rhombohedral Ga2InScN4 in R-3m, neutral V_{Sc}, 32-atom cell, from the pure elements by DFT-PBEsol (remark: doubtful) -> ΔEf 8.49 eV
monoclinic Na2Te3Mo3O16 in C2, neutral Na_{i}, 24-atom cell, from the pure elements by DFT-r2SCAN (remark: doubtful: the cell isn't fully relaxed) -> ΔEf -0.71 eV
cubic PtTe2 in Pa-3, neutral Te_{i}, 24-atom cell, Pt-rich by DFT (LDA) (remark: doubtful: it includes the strain energy of another functional's geometry) -> ΔEf 2.95 eV
tetragonal Al3Zn5La2 in P-4m2, neutral C_{i}, 30-atom cell, from the pure elements by r²SCAN+SOC (remark: doubtful: it includes the strain energy of another functional's geometry) -> ΔEf 1.26 eV
orthorhombic AlGaCu2O4 in Pmma, neutral Ga_{Cu} (site 2 of 2), 32-atom cell, from the pure elements by DFT-PBEsol -> ΔEf 0.22 eV
Hf5S8Se2, neutral Se_{S} (site 2 of 4) in a sheet, 30-atom cell, from the pure elements by DFT-r2SCAN -> ΔEf 0.44 eV
monoclinic InHf2Te4 in P2/m, neutral In_{Hf} (site 2 of 2), 28-atom cell, from the pure elements by DFT-PBEsol -> ΔEf 1.67 eV
trigonal AlWN2 in P3m1, neutral V_{Al} (site 1 of 2), 32-atom cell, from the pure elements by optB86b-vdW (remark: doubtful: it includes the strain energy of another functional's geometry) -> ΔEf 5.48 eV